Computed values

Mg2Pt3In in Cmmm / r2SCAN / net moment 0.0 μB/atom
Tl3BiTe in P4/nmm / r2SCAN / net moment 0.0 μB/atom
CsMnCl3 in R-3m / r2SCAN+U+rVV10 / net moment 0.0 μB/atom
K2Dy4Cu4S9 in C2/m / r2SCAN (remark: 4f moments left out) / net moment 0.0 μB/atom
MgZn2S3 in Fdd2 / r2SCAN+rVV10 / net moment 0.0 μB/atom
Sr2Ti3O8 in C2/m / r2SCAN / net moment 0.0 μB/atom
NbP in Fm-3m / r2SCAN / net moment 0.0 μB/atom
BaMg2N2 in P-3m1 / r2SCAN / net moment 0.0 μB/atom
L21 Ni2TaGa / r2SCAN+rVV10 / net moment 0.0 μB/atom
Zr2Hg3In3 in Pmmm / r2SCAN+rVV10 / net moment 0.0 μB/atom
CsTmHgS3 in Cmcm / r2SCAN+rVV10 (remark: 4f moments left out) / net moment 0.0 μB/atom
B16TeSe15 in Cm / r2SCAN+D4 / net moment 0.0 μB/atom